Calculated properties

Q: What does PBEsol on HSE06 geometries give for a Si dangling bond (backed by two Si and one O) with P in place of the Si (charge 0; 0.5 Å into the Si from the Si/SiO2 interface at the channel's upper face; nearest its centre are P at 0.0 Å, O at 1.7 Å and Si at 2.3 Å) in a stack of HfO2/SiO2/Si(001) (remark: atoms' shifts narrowly missed their lab check; one small model of the interface)?
A: The average initial-state Si 2p BE shift due to the defect for 3 atoms 3.7 Å from its center is 0.00 eV, the defect-induced O 1s BE shift in the initial-state approximation (one atom, 3.7 Å from the defect center) is -0.01 eV, the average initial-state Si 2p BE shift due to the defect for 2 atoms 3.8 Å from its center is 0.01 eV, the defect-induced Si 2p BE shift in the initial-state approximation (one atom, 3.9 Å from the defect center) is 0.04 eV, the defect-induced O 1s BE shift in the initial-state approximation (one atom, 3.9 Å from the defect center) is -0.01 eV and the defect-induced Si 2p BE shift in the initial-state approximation (one atom, 4.0 Å from the defect center) is -0.04 eV.